Relaxed structures from a DFT study of these cases:
- an O vacancy with added 2 H near the interface of SiO2 on 4H-SiC(11-20)
- an O vacancy near the interface of SiO2 on 4H-SiC(11-20)

They can include metastable forms and reference structures, such as a clean host or a free molecule. Learned potentials proposed many of the starting structures, and made any amorphous part.

A periodic cell (C80H6O56Si106, charge -1, net moment 1 μB), relaxed in r2SCAN:
248
Lattice="10.6618 0 0 0 10.0772 0 0.455 0.5969 26.1351" pbc="T T T"
C 8.1 2.111 0.52
Si 2.807 0.149 0.619
C 2.819 2.071 0.579
C 6.416 9.513 0.613
Si 8.115 0.209 0.717
Si 4.569 5.182 0.717
C 4.547 7.071 0.657
C 10.051 7.219 0.749
Si 6.338 7.618 0.658
Si 1.013 2.623 0.751
Si 6.326 2.72 0.763
C 0.926 4.522 0.769
C 6.333 4.592 0.807
Si 9.917 5.349 0.781
C 1.092 9.51 0.767
Si 1.176 7.664 0.893
Si 9.014 2.721 2.133
Si 5.444 0.141 2.159
Si 0.121 0.163 2.227
C 0.112 2.046 2.248
C 5.455 2.029 2.249
Si 3.689 2.658 2.18
C 3.678 4.542 2.232
C 7.264 7.099 2.216
Si 3.715 7.702 2.248
Si 9.041 7.763 2.236
C 3.672 9.607 2.192
C 9.009 9.65 2.229
C 9.021 4.612 2.261
Si 1.905 5.15 2.282
Si 7.243 5.215 2.301
C 1.98 7.02 2.371
Si 2.793 0.154 3.746
C 2.784 2.046 3.732
C 8.124 2.076 3.713
C 6.349 9.603 3.719
Si 8.12 0.183 3.758
Si 1.002 2.667 3.786
Si 6.341 2.669 3.777
C 1.007 4.548 3.808
C 6.34 4.559 3.801
Si 4.568 5.186 3.776
Si 9.901 5.2 3.802
C 4.604 7.086 3.77
C 9.907 7.102 3.782
Si 1.028 7.706 3.823
Si 6.372 7.719 3.762
C 1.02 9.596 3.762
Si 0.122 0.151 5.308
Si 5.453 0.15 5.282
C 0.117 2.042 5.315
C 5.451 2.043 5.305
Si 3.672 2.666 5.291
Si 9.005 2.677 5.289
C 3.675 4.556 5.305
C 9.007 4.564 5.321
Si 1.901 5.186 5.333
Si 7.23 5.191 5.328
C 1.911 7.082 5.343
C 7.242 7.088 5.303
Si 3.689 7.707 5.307
Si 9.013 7.717 5.316
C 3.677 9.596 5.286
C 9.002 9.608 5.295
C 2.782 2.042 6.829
C 8.112 2.046 6.829
C 6.338 4.555 6.849
Si 4.564 5.185 6.846
C 4.57 7.081 6.835
C 9.9 7.086 6.848
Si 6.345 7.707 6.842
C 1.006 9.596 6.844
C 6.337 9.595 6.824
Si 2.785 10.225 6.836
Si 8.114 10.229 6.84
Si 1.004 2.666 6.86
Si 6.334 2.666 6.851
C 1.007 4.554 6.859
Si 9.895 5.189 6.858
Si 1.014 7.707 6.868
C 5.444 2.038 8.383
C 10.774 2.042 8.398
Si 3.666 2.662 8.382
Si 8.998 2.666 8.385
C 3.67 4.551 8.371
C 9.003 4.554 8.379
Si 1.896 5.184 8.397
Si 7.227 5.183 8.385
C 1.901 7.08 8.393
C 7.232 7.079 8.372
Si 3.677 7.703 8.376
Si 9.006 7.705 8.388
C 3.667 9.591 8.371
C 8.997 9.594 8.374
Si 5.444 10.221 8.377
Si 10.774 10.226 8.391
C 2.772 2.034 9.914
C 8.107 2.036 9.919
Si 6.327 2.658 9.936
C 6.337 4.546 9.904
C 1.005 4.552 9.925
Si 4.563 5.179 9.909
Si 9.892 5.181 9.919
C 4.567 7.074 9.893
C 9.899 7.077 9.916
Si 1.008 7.705 9.933
Si 6.344 7.699 9.918
C 0.993 9.596 9.925
C 6.327 9.587 9.91
Si 2.772 10.219 9.921
Si 8.104 10.217 9.92
Si 0.999 2.665 9.953
C 3.667 4.537 11.425
C 9.001 4.543 11.438
Si 7.225 5.172 11.446
C 7.249 7.068 11.437
Si 3.676 7.693 11.431
C 8.986 9.589 11.448
C 5.429 2.023 11.469
C 10.772 2.054 11.513
Si 3.659 2.654 11.463
Si 8.992 2.658 11.47
Si 1.901 5.185 11.465
C 1.899 7.08 11.457
Si 9.017 7.7 11.463
C 3.65 9.582 11.451
Si 5.423 10.209 11.463
Si 10.761 10.232 11.476
C 6.332 4.514 12.947
C 4.614 7.021 12.891
C 2.769 2.032 12.989
C 8.076 2.003 12.996
Si 6.311 2.639 13.029
C 1.027 4.596 13.014
Si 4.574 5.152 12.966
Si 9.898 5.193 12.962
C 9.91 7.076 13.003
Si 1.027 7.725 13.011
Si 6.358 7.681 12.983
C 0.971 9.6 13.005
C 6.285 9.575 12.984
Si 2.75 10.223 13.005
Si 8.052 10.178 12.989
Si 1.031 2.697 13.078
Si 8.983 2.674 14.446
C 3.555 4.497 14.386
Si 3.817 7.659 14.403
C 9.015 4.541 14.468
Si 7.184 5.15 14.511
C 7.199 7.031 14.516
C 2.017 7.212 14.528
Si 8.941 7.624 14.541
C 3.692 9.508 14.466
C 8.94 9.491 14.467
Si 10.651 10.169 14.511
C 5.422 2.017 14.615
C 10.73 1.987 14.578
Si 3.638 2.634 14.562
Si 1.915 5.342 14.553
Si 5.448 10.142 14.616
H 8.433 9.862 15.367
O 4.628 7.229 15.749
H 2.943 2.16 15.77
O 0.931 5.027 15.801
O 6.134 9.291 15.812
O 2.998 9.509 15.775
O 5.833 2.607 15.871
Si 9.983 5.258 15.902
O 9.663 6.863 15.855
O 0.502 9.439 15.877
O 8.522 2.239 15.976
O 0.387 2.37 15.983
Si 1.753 8.414 15.961
Si 6.255 7.561 16.109
Si 6.123 4.191 16.395
H 6.309 6.055 16.656
Si 9.743 2.738 16.943
O 9.639 4.356 17.22
O 4.718 4.484 17.283
H 7.172 3.984 17.399
O 1.657 7.669 17.385
O 7.163 7.835 17.495
O 9.74 2.024 18.365
Si 4.606 4.3 18.869
Si 1.77 7.906 18.972
Si 7.274 8.348 18.99
O 8.684 9.149 19.118
O 4.158 2.798 19.229
O 3.372 8.069 19.228
O 5.911 9.199 19.271
O 0.73 9.09 19.396
O 6.056 4.512 19.555
O 3.566 5.286 19.601
O 3.649 10.456 19.653
Si 9.36 2.213 19.921
O 1.377 6.622 19.888
Si 4.431 9.093 19.891
O 7.8 2.567 20.113
Si 9.954 9.392 20.091
Si 3.357 1.828 20.203
O 1.78 2.152 20.189
O 7.345 7.242 20.181
O 9.809 0.835 20.617
O 10.214 3.359 20.672
Si 6.918 3.787 20.7
Si 2.483 5.752 20.698
Si 1.023 3.087 21.265
O 7.837 4.943 21.333
O 1.77 4.502 21.415
O 9.86 8.52 21.441
O 4.593 8.727 21.461
Si 7.29 6.436 21.571
O 3.782 1.895 21.761
O 5.956 3.277 21.875
O 3.163 6.576 21.918
O 5.773 6.451 22.152
Si 4.48 7.397 22.364
Si 5.051 2.234 22.677
O 1.024 2.364 22.732
O 8.235 7.027 22.743
Si 9.069 8.396 22.829
O 5.903 0.91 22.99
O 8.025 9.586 23.144
Si 7.2 0.657 23.921
O 8.083 2.022 23.934
O 4.409 7.859 23.913
O 10.042 3.777 24.048
O 10.19 8.293 23.993
O 4.542 2.879 24.058
Si 0.866 3.146 24.136
O 2.233 4.028 24.338
O 7.593 4.557 24.432
Si 8.647 3.302 24.745
Si 3.64 3.66 25.122
Si 3.962 8.336 25.375
Si 10.316 8.984 25.43
O 6.48 10.464 25.38
O 4.319 5.089 25.53
Si 7.765 5.793 25.497
O 7.441 7.415 25.459
O 0.98 9.957 25.543
O 3.871 9.976 25.479
O 9.158 10.113 25.537
O 0.769 2.445 25.604
H 6.017 2.876 25.733
O 9.375 5.656 25.677
O 2.47 7.735 25.706
H 1.907 5.519 26.035

A periodic cell (C80H6O56Si106), relaxed in r2SCAN:
248
Lattice="10.6618 0 0 0 10.0772 0 0.455 0.5969 26.1351" pbc="T T T"
C 8.108 2.113 0.514
Si 2.809 0.148 0.604
C 2.829 2.073 0.576
C 4.551 7.074 0.647
Si 6.343 7.623 0.647
C 6.42 9.519 0.603
Si 8.122 0.21 0.703
Si 4.573 5.186 0.709
C 10.05 7.221 0.737
C 1.088 9.512 0.745
Si 1.025 2.632 0.761
Si 6.335 2.724 0.759
C 0.936 4.529 0.767
C 6.339 4.595 0.803
Si 9.923 5.352 0.774
Si 1.173 7.669 0.884
Si 9.025 2.732 2.128
Si 0.13 0.174 2.215
Si 5.451 0.152 2.151
C 5.466 2.04 2.249
Si 3.701 2.669 2.177
C 3.687 4.553 2.231
C 7.27 7.111 2.209
Si 3.721 7.714 2.24
Si 9.047 7.774 2.226
C 3.678 9.618 2.183
C 9.017 9.661 2.22
C 0.124 2.058 2.256
C 9.03 4.623 2.259
Si 1.914 5.165 2.278
Si 7.252 5.227 2.295
C 1.985 7.035 2.366
Si 2.805 0.172 3.738
C 2.799 2.064 3.734
C 8.139 2.094 3.713
C 6.361 9.622 3.715
Si 8.132 0.201 3.75
Si 1.017 2.686 3.788
Si 6.356 2.688 3.773
C 1.021 4.567 3.81
C 6.353 4.578 3.801
Si 4.581 5.204 3.772
Si 9.914 5.219 3.797
C 4.614 7.105 3.766
C 9.917 7.121 3.777
Si 1.039 7.725 3.817
Si 6.382 7.738 3.754
C 1.031 9.615 3.756
Si 0.139 0.177 5.303
Si 5.469 0.175 5.277
C 0.135 2.068 5.322
C 5.469 2.068 5.307
Si 3.69 2.692 5.287
Si 9.023 2.703 5.285
C 3.692 4.582 5.31
C 9.024 4.59 5.323
Si 1.918 5.212 5.332
Si 7.247 5.217 5.323
C 1.926 7.108 5.343
C 7.257 7.114 5.301
Si 3.704 7.733 5.301
Si 9.028 7.743 5.31
C 3.693 9.622 5.285
C 9.018 9.634 5.293
Si 2.804 0.18 6.832
Si 8.134 0.185 6.835
C 2.803 2.075 6.834
C 8.133 2.079 6.832
Si 6.355 2.699 6.846
Si 4.584 5.218 6.847
C 4.589 7.113 6.837
C 9.918 7.119 6.849
Si 6.364 7.74 6.837
C 1.026 9.628 6.846
C 6.357 9.628 6.825
Si 1.025 2.699 6.86
C 1.029 4.587 6.867
C 6.359 4.588 6.852
Si 9.916 5.222 6.855
Si 1.034 7.739 6.865
C 5.467 2.078 8.386
C 10.798 2.082 8.407
Si 3.689 2.702 8.378
Si 9.022 2.706 8.381
C 3.696 4.59 8.386
C 9.028 4.594 8.387
Si 1.921 5.223 8.402
Si 7.251 5.223 8.381
C 1.923 7.119 8.398
C 7.254 7.119 8.376
Si 3.7 7.741 8.373
Si 9.029 7.744 8.384
C 3.69 9.63 8.375
C 9.02 9.633 8.377
Si 5.467 10.26 8.371
Si 10.798 10.265 8.389
C 2.797 2.08 9.918
C 8.134 2.083 9.924
Si 6.355 2.708 9.926
C 1.035 4.597 9.944
C 6.368 4.595 9.911
Si 4.59 5.224 9.921
Si 9.923 5.227 9.921
C 4.593 7.12 9.9
C 9.925 7.122 9.921
Si 1.035 7.749 9.932
Si 6.371 7.745 9.914
C 1.019 9.641 9.932
C 6.353 9.634 9.913
Si 2.797 10.265 9.917
Si 8.132 10.264 9.916
Si 1.024 2.711 9.954
Si 7.265 5.228 11.444
C 7.284 7.124 11.446
Si 3.703 7.742 11.428
Si 5.449 10.266 11.449
C 5.452 2.08 11.466
C 10.8 2.105 11.528
Si 3.681 2.71 11.452
Si 9.023 2.712 11.462
C 3.695 4.59 11.458
C 9.045 4.597 11.454
Si 1.93 5.233 11.484
C 1.927 7.129 11.466
Si 9.053 7.753 11.463
C 3.678 9.635 11.46
C 9.017 9.642 11.454
Si 10.793 10.282 11.478
C 6.372 4.59 12.943
C 4.648 7.072 12.896
C 2.795 2.096 12.989
C 8.093 2.064 12.992
Si 6.342 2.724 12.994
Si 4.606 5.194 12.992
Si 9.938 5.25 12.985
C 9.945 7.132 13.015
Si 6.387 7.739 12.969
Si 1.069 7.771 13.019
C 6.314 9.64 12.984
C 1.007 9.652 13.018
Si 8.089 10.239 12.985
Si 2.776 10.284 13.004
Si 1.05 2.756 13.091
C 1.092 4.652 13.071
Si 8.993 2.76 14.423
Si 3.851 7.733 14.382
Si 3.637 2.713 14.532
C 9.015 4.619 14.49
C 2.074 7.253 14.54
Si 8.991 7.688 14.543
C 3.724 9.575 14.479
C 8.979 9.555 14.472
Si 10.69 10.225 14.518
C 10.719 2.047 14.598
C 5.433 2.085 14.569
C 3.799 4.609 14.633
Si 7.141 5.219 14.563
Si 2.015 5.372 14.625
C 7.222 7.139 14.55
Si 5.457 10.254 14.557
H 8.49 9.94 15.374
H 2.941 2.187 15.719
O 4.741 7.363 15.738
O 0.957 5.077 15.832
O 3.051 9.546 15.797
O 6.21 9.542 15.835
O 5.833 2.708 15.863
Si 10.006 5.321 15.915
O 9.692 6.93 15.868
O 0.55 9.493 15.882
O 0.324 2.432 16.013
O 8.437 2.353 15.967
H 6.803 2.58 16.024
Si 6.289 7.894 15.987
Si 1.791 8.453 15.965
Si 5.184 4.69 16.076
Si 9.689 2.817 16.963
H 5.736 5.695 17.017
O 9.589 4.433 17.229
O 4.213 4.087 17.31
O 1.686 7.639 17.344
O 6.959 7.603 17.439
O 9.642 2.06 18.35
Si 4.476 4.034 18.891
Si 7.143 8.19 18.948
Si 1.746 7.758 18.951
O 8.599 8.913 19.017
O 3.35 7.886 19.228
O 5.817 9.117 19.168
O 6.041 4.252 19.282
O 4.133 2.546 19.368
O 0.649 8.893 19.364
O 3.474 10.252 19.749
O 3.593 5.067 19.757
O 1.368 6.43 19.804
Si 9.28 2.097 19.927
Si 4.373 8.948 19.887
Si 9.859 9.206 20.02
O 7.718 2.409 20.135
O 7.149 7.116 20.151
Si 3.253 1.632 20.323
O 1.698 2.04 20.254
O 9.717 0.662 20.482
Si 6.806 3.663 20.588
O 10.118 3.201 20.746
Si 2.436 5.618 20.731
O 7.7 4.839 21.23
Si 0.941 2.979 21.326
O 9.749 8.39 21.398
O 4.64 8.575 21.431
O 1.656 4.413 21.456
Si 7.172 6.321 21.564
O 5.756 3.228 21.718
O 3.682 1.7 21.876
O 3.067 6.522 21.925
O 5.675 6.286 22.187
Si 4.42 7.288 22.379
Si 4.994 2.184 22.669
O 8.132 6.955 22.703
O 0.98 2.269 22.792
Si 8.993 8.318 22.817
O 5.928 0.919 22.969
O 7.992 9.542 23.131
Si 7.21 0.648 23.913
O 8.103 2.009 23.919
O 4.372 7.821 23.901
O 4.561 2.894 24.042
O 10.13 8.248 23.973
O 10.05 3.777 24.053
Si 0.86 3.117 24.163
O 2.235 3.993 24.328
O 7.598 4.55 24.424
Si 8.652 3.294 24.739
Si 3.648 3.654 25.117
O 7.446 7.412 25.448
Si 3.955 8.327 25.367
Si 10.304 8.968 25.402
O 6.481 10.47 25.369
O 4.318 5.088 25.526
Si 7.769 5.788 25.492
O 0.97 9.946 25.518
O 3.872 9.969 25.464
O 9.151 10.105 25.518
O 0.76 2.442 25.637
H 6.022 2.876 25.732
O 9.378 5.653 25.673
O 2.466 7.729 25.703
H 1.918 5.522 26.032

A periodic cell (C80H6O56Si106), relaxed in r2SCAN:
248
Lattice="10.6618 0 0 0 10.0772 0 0.455 0.5969 26.1351" pbc="T T T"
C 8.102 2.116 0.522
Si 2.806 0.159 0.62
C 2.819 2.083 0.591
C 6.423 9.519 0.631
Si 8.121 0.214 0.718
Si 4.572 5.193 0.72
C 4.552 7.082 0.656
C 10.05 7.226 0.735
Si 6.345 7.626 0.668
Si 1.017 2.637 0.772
Si 6.329 2.728 0.772
C 0.933 4.534 0.776
C 6.337 4.601 0.816
Si 9.921 5.356 0.781
C 1.087 9.518 0.755
Si 1.175 7.673 0.886
Si 9.02 2.732 2.136
Si 0.128 0.173 2.225
Si 5.45 0.152 2.167
Si 3.697 2.671 2.188
C 3.685 4.555 2.237
C 7.272 7.108 2.222
Si 3.72 7.715 2.248
Si 9.048 7.773 2.232
C 3.676 9.619 2.193
C 9.018 9.66 2.228
C 5.461 2.04 2.258
C 0.118 2.057 2.262
C 9.028 4.623 2.264
Si 1.912 5.165 2.285
Si 7.25 5.225 2.308
C 1.983 7.035 2.368
Si 2.803 0.168 3.748
C 2.794 2.06 3.74
C 8.134 2.088 3.718
C 6.359 9.616 3.726
Si 8.13 0.195 3.759
Si 1.013 2.681 3.794
Si 6.352 2.683 3.782
C 1.018 4.562 3.813
C 6.35 4.572 3.81
Si 4.579 5.2 3.779
Si 9.912 5.213 3.803
C 4.613 7.1 3.771
C 9.917 7.115 3.78
Si 1.038 7.72 3.822
Si 6.381 7.732 3.765
C 1.03 9.609 3.762
Si 0.136 0.167 5.308
Si 5.466 0.166 5.285
C 0.13 2.057 5.323
C 5.465 2.058 5.312
Si 3.686 2.682 5.294
Si 9.019 2.692 5.29
C 3.689 4.572 5.311
C 9.02 4.579 5.326
Si 1.915 5.202 5.335
Si 7.244 5.207 5.332
C 1.924 7.097 5.344
C 7.256 7.103 5.307
Si 3.701 7.723 5.307
Si 9.026 7.733 5.314
C 3.691 9.612 5.29
C 9.016 9.624 5.297
Si 2.801 0.165 6.838
Si 8.131 0.17 6.839
C 2.798 2.059 6.835
C 8.129 2.064 6.834
Si 4.58 5.203 6.848
C 4.587 7.098 6.839
Si 6.361 7.725 6.842
C 1.024 9.613 6.848
C 6.355 9.613 6.829
Si 1.021 2.684 6.862
Si 6.351 2.684 6.852
C 1.024 4.572 6.865
C 6.355 4.573 6.86
Si 9.913 5.207 6.857
C 9.917 7.103 6.85
Si 1.032 7.725 6.868
C 5.463 2.058 8.387
C 10.794 2.061 8.404
Si 3.684 2.682 8.381
Si 9.019 2.685 8.383
C 3.691 4.57 8.377
C 9.022 4.573 8.386
Si 1.917 5.202 8.399
Si 7.248 5.204 8.389
C 1.921 7.099 8.397
C 7.253 7.099 8.377
Si 3.697 7.722 8.376
Si 9.028 7.725 8.386
C 3.687 9.61 8.377
C 9.018 9.614 8.378
Si 5.463 10.241 8.375
Si 10.796 10.245 8.39
C 2.794 2.054 9.916
C 8.128 2.059 9.924
Si 6.349 2.679 9.929
C 1.029 4.572 9.934
C 6.356 4.568 9.921
Si 4.578 5.197 9.918
Si 9.919 5.202 9.917
C 4.591 7.094 9.898
C 9.924 7.098 9.92
Si 1.036 7.724 9.934
Si 6.364 7.721 9.91
C 1.017 9.615 9.93
C 6.351 9.61 9.914
Si 2.795 10.24 9.923
Si 8.128 10.241 9.916
Si 1.022 2.685 9.951
C 3.701 4.561 11.437
C 9.023 4.57 11.447
Si 7.25 5.199 11.442
C 7.28 7.094 11.442
Si 3.704 7.71 11.434
Si 5.444 10.24 11.449
C 5.453 2.055 11.465
C 10.792 2.074 11.516
Si 3.674 2.681 11.459
Si 9.019 2.682 11.463
Si 1.931 5.2 11.474
C 1.929 7.098 11.461
Si 9.052 7.729 11.458
C 3.68 9.601 11.461
C 9.014 9.615 11.453
Si 10.794 10.254 11.475
Si 9.952 5.221 12.949
C 4.646 7.035 12.899
Si 6.366 7.726 12.943
C 2.79 2.04 12.981
C 8.096 2.034 13.001
Si 6.336 2.667 13.006
C 1.052 4.617 13.03
C 6.359 4.552 13.002
Si 4.549 5.153 13.032
C 9.949 7.105 13.007
Si 1.08 7.741 13.017
C 1.008 9.617 13.008
C 6.313 9.61 12.982
Si 2.781 10.242 13.013
Si 8.089 10.212 12.983
Si 1.06 2.723 13.068
Si 9.006 2.701 14.444
Si 7.329 5.298 14.369
Si 3.857 7.647 14.416
C 5.394 2.035 14.54
Si 3.623 2.742 14.519
C 3.669 4.562 14.507
C 9.035 4.59 14.487
C 7.248 7.133 14.521
C 2.063 7.212 14.539
Si 9.027 7.691 14.534
C 3.728 9.498 14.494
C 8.989 9.544 14.468
Si 10.707 10.209 14.505
C 10.754 2.028 14.578
Si 2.019 5.319 14.571
Si 5.444 10.208 14.559
H 8.502 9.928 15.372
H 2.983 2.174 15.727
H 6.399 5.058 15.668
O 5.926 2.558 15.784
O 0.969 5.051 15.801
O 4.774 7.263 15.76
O 3.065 9.472 15.824
O 6.222 9.479 15.832
Si 10.041 5.309 15.911
O 9.692 6.912 15.864
O 0.56 9.471 15.868
O 8.542 2.3 15.982
O 0.413 2.412 15.984
Si 6.286 7.839 15.98
Si 1.78 8.405 15.964
Si 5.897 3.913 16.618
Si 9.777 2.784 16.943
O 9.643 4.405 17.215
O 4.633 4.475 17.442
O 6.943 7.426 17.419
O 1.619 7.624 17.367
H 7.057 3.851 17.494
O 9.756 2.057 18.353
Si 7.15 8.077 18.913
Si 1.642 7.876 18.958
O 8.556 8.889 18.958
Si 4.522 4.362 19.059
O 5.815 8.967 19.113
O 3.2 8.162 19.26
O 0.553 9.024 19.315
O 3.963 2.918 19.409
O 3.852 0.449 19.636
O 6.019 4.503 19.62
O 3.58 5.47 19.7
Si 9.293 2.152 19.895
O 1.281 6.593 19.897
Si 4.391 9.048 19.864
O 7.746 2.573 20.04
Si 9.764 9.254 19.997
O 7.239 7.056 20.156
Si 3.307 1.771 20.302
O 1.706 1.954 20.278
O 9.554 0.693 20.491
O 10.161 3.218 20.735
Si 6.881 3.732 20.746
Si 2.389 5.77 20.754
Si 0.986 2.986 21.3
O 1.749 4.412 21.334
O 7.783 4.866 21.435
O 9.707 8.423 21.374
O 4.593 8.653 21.416
Si 7.193 6.355 21.617
O 5.881 3.167 21.847
O 3.702 1.798 21.863
O 3.023 6.603 21.995
O 5.659 6.36 22.154
Si 4.407 7.366 22.379
Si 5.001 2.166 22.729
O 1.012 2.326 22.784
O 8.109 7.029 22.76
Si 8.998 8.373 22.82
O 5.866 0.856 23.032
O 8.006 9.597 23.135
Si 7.187 0.651 23.944
O 8.045 2.033 23.931
O 4.401 7.881 23.905
O 10.031 3.768 24.05
O 10.152 8.296 23.957
O 4.542 2.881 24.085
Si 0.855 3.143 24.169
O 2.227 4.026 24.338
O 7.587 4.567 24.439
Si 8.632 3.304 24.749
Si 3.633 3.67 25.14
Si 3.963 8.35 25.378
Si 10.307 8.985 25.405
O 6.476 10.464 25.402
O 4.316 5.1 25.533
Si 7.769 5.799 25.508
O 7.452 7.423 25.469
O 0.971 9.961 25.528
O 3.872 9.99 25.477
O 9.149 10.118 25.525
O 0.761 2.456 25.636
H 6.017 2.886 25.744
O 9.38 5.654 25.677
O 2.474 7.744 25.702
H 1.915 5.528 26.041

A periodic cell (C80H6O56Si106, charge +2), relaxed in r2SCAN:
248
Lattice="10.6618 0 0 0 10.0772 0 0.455 0.5969 26.1351" pbc="T T T"
C 8.101 2.121 0.51
Si 2.801 0.17 0.615
C 2.826 2.09 0.575
C 6.414 9.527 0.603
Si 8.116 0.22 0.698
Si 4.57 5.2 0.709
C 4.551 7.089 0.654
C 10.048 7.229 0.729
Si 6.343 7.632 0.651
C 1.084 9.523 0.749
Si 1.021 2.644 0.762
Si 6.328 2.731 0.757
C 0.933 4.539 0.771
C 6.335 4.603 0.805
Si 9.92 5.359 0.77
Si 1.174 7.678 0.875
Si 9.021 2.737 2.122
Si 0.123 0.179 2.214
Si 5.445 0.158 2.151
Si 3.699 2.678 2.175
C 3.684 4.561 2.234
C 7.268 7.115 2.215
Si 3.716 7.722 2.241
Si 9.044 7.778 2.22
C 3.672 9.626 2.193
C 9.01 9.665 2.22
C 5.462 2.045 2.252
C 0.12 2.063 2.257
C 9.025 4.627 2.259
Si 1.91 5.171 2.277
Si 7.247 5.231 2.295
C 1.98 7.041 2.364
Si 2.799 0.174 3.74
Si 8.126 0.201 3.746
C 2.794 2.066 3.739
C 8.134 2.094 3.716
C 6.355 9.622 3.721
Si 1.012 2.686 3.785
Si 6.352 2.688 3.772
C 1.015 4.568 3.813
C 6.348 4.578 3.808
Si 4.576 5.205 3.771
Si 9.909 5.219 3.793
C 4.609 7.105 3.773
C 9.912 7.12 3.778
Si 1.033 7.726 3.812
Si 6.377 7.738 3.753
C 1.025 9.615 3.761
Si 0.132 0.172 5.298
Si 5.463 0.171 5.274
C 0.13 2.063 5.326
C 5.464 2.063 5.314
Si 3.686 2.687 5.286
Si 9.018 2.697 5.281
C 3.686 4.577 5.317
C 9.017 4.584 5.328
Si 1.912 5.207 5.327
Si 7.242 5.212 5.323
C 1.919 7.103 5.345
C 7.251 7.108 5.309
Si 3.697 7.729 5.298
Si 9.021 7.738 5.304
C 3.687 9.617 5.295
C 9.012 9.629 5.298
Si 2.798 0.17 6.831
Si 8.128 0.175 6.83
C 2.798 2.064 6.845
C 8.128 2.069 6.84
Si 6.351 2.688 6.844
Si 4.577 5.207 6.843
Si 9.909 5.212 6.85
C 4.582 7.103 6.844
Si 6.356 7.73 6.832
C 6.351 9.617 6.835
Si 1.02 2.688 6.855
C 1.021 4.577 6.872
C 6.351 4.577 6.867
C 9.911 7.108 6.854
Si 1.026 7.73 6.857
C 1.02 9.618 6.852
C 5.463 2.062 8.398
C 10.793 2.066 8.414
Si 3.684 2.684 8.379
Si 9.017 2.689 8.377
C 3.686 4.573 8.395
C 9.018 4.577 8.396
Si 1.912 5.208 8.391
Si 7.245 5.209 8.383
C 1.916 7.104 8.402
C 7.248 7.103 8.385
Si 3.691 7.727 8.364
Si 9.022 7.731 8.377
C 3.684 9.615 8.389
C 9.015 9.618 8.386
Si 5.461 10.245 8.369
Si 10.792 10.25 8.382
C 2.792 2.058 9.939
C 8.129 2.062 9.937
Si 1.018 2.688 9.948
Si 6.35 2.68 9.926
C 1.024 4.576 9.947
C 6.352 4.571 9.94
Si 4.577 5.202 9.913
Si 9.914 5.207 9.912
C 4.587 7.097 9.906
C 9.918 7.102 9.929
Si 1.027 7.731 9.919
Si 6.362 7.727 9.903
C 1.014 9.621 9.94
C 6.348 9.613 9.929
Si 2.79 10.245 9.919
Si 8.127 10.245 9.913
Si 7.258 5.202 11.44
Si 3.691 7.725 11.406
C 5.451 2.056 11.481
C 10.798 2.079 11.537
Si 3.675 2.67 11.466
Si 9.019 2.68 11.464
C 3.682 4.555 11.469
C 9.027 4.571 11.468
Si 1.915 5.21 11.464
C 1.922 7.105 11.469
C 7.277 7.096 11.456
Si 9.048 7.735 11.452
C 3.676 9.611 11.487
C 9.012 9.618 11.468
Si 5.447 10.243 11.452
Si 10.791 10.259 11.471
C 4.649 7.036 12.892
Si 6.378 7.737 12.942
C 8.092 2.035 13.014
C 2.803 2.064 13.041
Si 6.333 2.649 13.015
C 6.348 4.545 13.027
Si 4.578 5.171 12.964
Si 9.937 5.226 12.961
C 9.942 7.106 13.02
Si 1.057 7.758 12.998
C 1.005 9.63 13.024
C 6.315 9.613 13.009
Si 2.775 10.245 13.029
Si 8.097 10.213 12.992
Si 1.045 2.712 13.087
C 1.059 4.613 13.052
Si 3.791 7.673 14.322
Si 7.317 5.282 14.39
Si 8.994 2.7 14.451
C 9.017 4.586 14.517
C 7.245 7.119 14.534
C 2.043 7.213 14.541
Si 9.035 7.69 14.546
C 3.736 9.485 14.536
C 8.987 9.541 14.495
Si 10.706 10.21 14.523
C 5.446 2.032 14.608
C 10.732 2.031 14.602
Si 3.657 2.665 14.584
C 3.694 4.603 14.6
Si 1.916 5.348 14.563
Si 5.455 10.196 14.582
H 8.511 9.922 15.406
H 2.987 2.211 15.819
O 5.892 2.722 15.808
H 6.248 5.023 15.756
O 0.942 5.055 15.827
O 4.776 6.997 15.756
O 9.682 6.914 15.883
O 3.127 9.386 15.884
O 6.134 9.391 15.873
O 0.6 9.492 15.879
O 8.491 2.299 16
O 0.368 2.428 16.002
Si 4.695 5.255 15.977
Si 10.002 5.308 15.956
Si 6.368 7.795 16.016
Si 1.779 8.395 16.006
H 6.784 2.428 16.083
Si 9.743 2.776 16.987
O 9.592 4.399 17.24
O 1.633 7.56 17.362
O 4.36 4.923 17.473
O 6.938 7.372 17.452
O 9.751 2.025 18.366
O 8.583 8.848 18.948
Si 4.541 4.378 19.016
Si 1.699 7.807 18.974
Si 7.154 8.085 18.955
O 5.834 9.004 19.071
O 3.884 2.935 19.169
O 3.26 8.145 19.187
O 6.117 4.324 19.307
O 0.578 8.919 19.327
O 3.854 0.458 19.577
Si 4.408 9.067 19.843
Si 9.33 2.102 19.936
O 1.41 6.487 19.861
O 3.791 5.415 19.964
Si 9.793 9.19 20.012
O 7.778 2.484 20.066
Si 3.312 1.814 20.189
O 1.707 1.971 20.224
O 7.176 7.071 20.181
O 9.631 0.636 20.485
Si 6.888 3.706 20.612
O 10.182 3.189 20.753
Si 2.466 5.729 20.847
Si 1.015 2.957 21.316
O 7.746 4.868 21.307
O 1.778 4.383 21.379
O 9.682 8.362 21.376
O 4.6 8.647 21.383
Si 7.164 6.334 21.633
O 3.721 1.878 21.743
O 5.822 3.247 21.7
O 2.995 6.65 22.066
O 5.638 6.351 22.177
Si 4.409 7.389 22.398
Si 5.004 2.237 22.647
O 1.037 2.284 22.79
O 8.101 6.985 22.768
Si 8.971 8.347 22.831
O 5.881 0.936 22.962
O 7.967 9.574 23.113
Si 7.172 0.666 23.909
O 8.06 2.028 23.91
O 4.434 7.937 23.905
O 4.545 2.94 24.009
O 10.039 3.756 24.025
O 10.135 8.292 23.953
Si 0.859 3.126 24.164
O 2.221 4.022 24.332
O 7.591 4.564 24.422
Si 8.639 3.301 24.731
Si 3.64 3.68 25.112
Si 3.967 8.369 25.38
Si 10.304 8.988 25.398
O 6.466 10.472 25.369
O 4.313 5.111 25.524
Si 7.77 5.797 25.495
O 7.453 7.422 25.46
O 0.97 9.962 25.522
O 3.874 10.006 25.479
O 9.147 10.12 25.513
O 0.756 2.455 25.637
H 6.007 2.884 25.734
O 9.38 5.646 25.668
O 2.48 7.752 25.694
H 1.916 5.534 26.037
